Computed values

[r2SCAN+rVV10] Mo(CO)6 adsorbed on amorphous HfO2 with 6.7 OH per nm², coverage 0.84 per nm², intact (remark: one small patch, and a learned potential made the glass): net Bader charge of the adsorbate = -0.03 e, vacuum level shift upon adsorption = -0.02 eV
[B3LYP-D4/C-PCM] second intermediate in the aqueous cleavage of the Si-O bond of Si(NHSiH3)(OSiH3)(OH)-OSiH3 (a cluster model of silicon oxynitride) by HF, 3 further explicit waters, etchant at 1 mol/L, associative path; at this point: adduct: r(Si–O_leaving) = 1.655 Å, Si–F bond distance (new bond) = 1.697 Å, ∠(new ligand–central atom–leaving group) = 95 deg
[DFT-PBEsol] Cl substituting for Ti at the coincidence interface of C54 TiSi2(001) with Ti-terminated TiN(111), one solute atom per 1.38 nm², matched at 7:19 surface cells, rotated by 4.2°, TiN strained by -3.1% and -3.6%, with a the shortest axis and c the longest (remark: not checked against measurements; an idealized interface, with no sites tried inside the TiN; the host has moments that may be an artifact; the interface was relaxed in a higher electronic state; the solute relaxes over 1 Å off that site): impurity segregation energy at the most favourable site with respect to a substitutional lattice site in bulk TiSi₂ (negative = exothermic) = -3.52 eV
[r2SCAN+rVV10] phenol adsorbed on bare TiN(100), not dissociated, surface concentration 0.86E14 cm-2 (remark: this method missed its lab check): energy of adsorption, negative when adsorption is favorable = -1.12 eV